First-principles data

amorphous Ga2O3, O atom (bonded to 3 Ga; 2.96 Å from the defect) at an O vacancy with one H 3.0 Å away (charge -1; as H on metal; the missing O was bonded to 3 Ga; the metals nearest to the vacant site are Ga at 1.5 Å, Ga at 1.8 Å, Ga at 2.3 Å, Ga at 3.2 Å and Ga at 3.5 Å) by HSE06 on r2SCAN geometries (remark: such values missed their lab check; a learned potential made the glass; metals trap two of the electrons) -> nuclear quadrupole coupling constant C_Q of ¹⁷O 6.09 MHz
amorphous InGaZnO_x (In/Ga/Zn molar ratio 2/1/3), Ga atom (bonded to 5 O; 2.71 Å from the defect) at interstitial H (charge +1; as a hydroxyl; nearest metals Zn at 2.4 Å, Zn at 2.5 Å, In at 2.5 Å, Ga at 2.7 Å and In at 2.7 Å) by HSE06 on r2SCAN geometries (remark: such values missed their lab check; a learned potential made the glass; includes a lasting rearrangement of the glass; the sign means little, as η is near 1) -> ⁷¹Ga quadrupolar coupling constant C_Q 15.2 MHz